DFT results

crystal, space group, case, theory, computed direct band gap [eV], measured
C8H12N4, P-1, at 0.5 GPa, PBEsol+D3(BJ), 2.978, -
ZrHfPb2O6, "P4/mmm, tetragonal", keeping the Pb2HfTiO6 lattice, DD-r²SCANH, 3.770, -
Mg2BaSi2O7, "C2/c, monoclinic", +2% [100] uniaxial strain, r2SCAN meta-GGA, 5.454, -
ZnSiP2, "Pna21, orthorhombic", "+1.5% strain along the [100] axis, no transverse cell relaxation", r2SCAN meta-GGA, 1.919, "unstrained ZnSiP2 (I-42d): smallest direct gap 2.96 eV (300 K, electroreflectance)"